{"compound": "WMoIrRu", "space_group": "No. 47", "method": "DFT-r2SCAN", "crystal density [g/cm3]": 16.15, "average distance from each atom to its closest neighbor [Å]": 2.744, "a-axis length [Å]": 3.856, "unit-cell parameter b [Å]": 3.904, "unit-cell edge length c [Å]": 3.913, "mean distance d_avg of the 12 nearest atoms from the Ru site [Å]": 2.751}
{"compound": "ZrPdSn", "space_group": "F-43m", "system": "+2% biaxial strain in the (111) plane, other dimensions held", "method": "GW (G₀W₀@PBEsol)", "calculated band gap [eV]": 0.56}